Calculated properties

With PBEsol, we obtain for Ho-doped tetragonal (P42/nmc) HfO2 with Ho on 6.25% of cation sites and compensating vacancies on 1.56% of O sites (cell and ions relaxed to zero stress, single Hf30Ho2O63 SQS cell) (remark: not checked against measurements; 4f levels left out) a calculated bandgap (counting any defect levels) of 4.38 eV.

With r²SCAN molecular dynamics, we obtain for the recoil ejection of As from the surface of clean In0.5Ga0.5As(110) (kick 25° from the outward normal at a random open azimuth to the As atom, which has 2 As-In and 1 As-Ga bonds to the surface and is outermost, 1.46 nm² cell at 0 K, one trajectory after a recoil of 7.719 eV) a ΔPE at 156.65 fs of 5.56 eV, a ΔPE at 197.37 fs of 5.95 eV and a ΔPE at 252.64 fs of 6.17 eV.

With rev-vdW-DF2, we obtain for SiH3CH3(ad) → SiH2CH3(ad) + H(ad) on Ni/Si-terminated NiSi(111) precovered with CH3 at 5.2 × 10¹⁴ cm⁻² (surface cell area 1.16 nm²) (remark: DFT didn't follow the whole path) a r(Si···H) of the scissile bond in the transition structure of 1.66 Å, an absolute value of the transition-state imaginary frequency, frozen slab of 48 cm^-1, a q_ads(TS), net Bader charge of 0.04 e and a zero-point energy correction to the forward activation energy of -0.01 eV.

With TASK on r²SCAN+rVV10 geometries, we obtain for an orthorhombic (Pca2_1) HfO2(001) ferroelectric capacitor with Ti-terminated TiN(111) electrodes at zero bias (8 cation planes thick, rock-salt TiN strained to fit the film, abrupt single-domain model, polarization counted from cubic fluorite, with 1 O added for each outermost cation at its top interface, at the bottom electrode) (remark: the same calculation in r2SCAN+rVV10 missed its lab check; includes any change in the interface's bonding) an n-type Schottky barrier for P away from the electrode relative to P toward it of -0.23 eV.

With HSE06 on r²SCAN geometries, we obtain for an In atom (bonded to 6 O at 2.06 to 2.30 Å) in amorphous In2O3 (a-In2O3) (non-defective cell, melt-quench realization 6) (remark: such values missed their lab check, which had only other elements; a learned potential made the glass) a ¹¹⁵In NQCC (C_Q) of 153 MHz.

Calculations on the Ti_Hf defect in hafnium zirconate [Pc] (total magnetization (μB): 2 for q = +2, 1 for q = +1) with HISS (remark: the same atoms are lower as another defect; the host also self-traps holes; such barriers missed their lab check, and real ones can be far lower) yield a height of the crossing point above the initial-state minimum in the configuration coordinate diagram, hole capture at q = +1 of 0.05 eV and a Marcus hole-capture barrier, q = +1 of 0.05 eV.

With r²SCAN+rVV10, we obtain for the band of the twist of BH2 bonded to two Si (mixed with the wag of H bonded to B and Si; one mode per cell) at the reacting site after the step B2H6(g) → BH3* + BH3(g) (at the two atoms of one dimer (bare Si and bare Si)) on otherwise H-covered Si0.25Ge0.75(001)-2×1 (2.5 nm² cell) (remark: the product may have lower forms) a harmonic wavenumber of 934 cm^-1 and a harmonic vibrational frequency upon H-to-D isotopic substitution of 671 cm^-1.

Calculations on an O atom (neighbours Ga at 1.79 Å (which has 4 O), Zn at 1.93 Å (4 O), Zn at 1.95 Å (5 O)) in amorphous oxide with a metal composition of In:Ga:Zn = 1:4:1 (melt-quench model no. 7, without defects, 1 eV smearing, energy calibration from the experimental ZnO peak position) with r²SCAN with a full core hole (remark: not checked against measurements; a learned potential made the glass) yield an O K-edge absorption cross section at the 1st of 4 peaks of 0.94 Mb, a σ_abs at O K-edge peak 2 of 4 of 0.90 Mb, a σ_abs at the 3rd of 4 O K-edge peaks of 0.50 Mb and a photoabsorption cross-section σ at O K-edge peak 4 of 4 of 0.43 Mb.

Calculations on the band of the antisymmetric Hf-N stretch of N bonded to two C and Hf (mixed with the rock of CH3 bonded to N; symmetric N-C stretch of CH3 bonded to N; 2 modes per cell) at the reacting site after the step Si-H* + Hf(NMe2)4 → Si-Hf(NMe2)3* + HNMe2 on H-terminated Si0.5Ge0.5(100)-(2×1) (one H per dimer atom) (cell area 1.2 nm²) with r²SCAN+rVV10 (remark: not checked against measurements; one random arrangement of the alloy; the product may have lower forms) yield an infrared intensity per cell for polarization perpendicular to the surface of 0.1 km/mol.

With ωB97M-V/C-PCM//B3LYP-D4, we obtain for the aqueous reaction H3PO4 + H4O7Si4 (SMILES O[Si]12O[SiH]3O[SiH](O[SiH](O3)O1)O2) → H7O11PSi4 (SMILES O=P(O)(O)O[Si]1(O)O[SiH]2O[SiH](O)O[SiH](O2)O1) (purely implicit solvation in pure water, undissociated molecules at 1 M) (remark: checked against only a few measurements) a Gibbs free energy of reaction at 25 °C of -51.7 kJ/mol.

With HSE06, we obtain for the Ga_P defect in 3C-gallium monophosphide (charge +1, spin 3/2, about Td symmetry, nucleus: P with 4 Ga at 2.35 to 2.36 Å, 7.72 Å from the atom with the most spin, mean of 12 alike) (remark: the ground state is unsure; the isotropic part lacks core polarization) an eigenvalue of A(³¹P) closest to zero of 4.74 MHz, a ³¹P hyperfine parameter A_yy (principal value of intermediate magnitude) of 4.84 MHz and a largest-magnitude eigenvalue of A(³¹P) of 10.5 MHz.

With r²SCAN+rVV10, we obtain for α-quartz SiO2(10-10) with 7.6 vicinal silanols per nm², after adsorbing 0.8 HF per nm² (1.31 nm² surface cell) a pre-modification mean Bader charge, lifted surface O bonded to 1 added H of -1.46 e and a mean Bader charge after the modification, lifted surface O bonded to 1 H of the added atoms of -1.19 e.